{"formula": "Ag", "sg": "Fm-3m", "case": "(001) surface, 8.0 Å film", "xc": "DFT-r2SCAN", "density of states within about 0.2 eV of the Fermi level [states/eV per atom]": 0.250}
{"formula": "Ta2WSi6", "case": "(001) film, about 13 Å thick ({0001} on the underlying hexagonal axes), with Hf for the outermost Ta", "xc": "DFT-PBE", "calculated band gap [eV]": 0.00}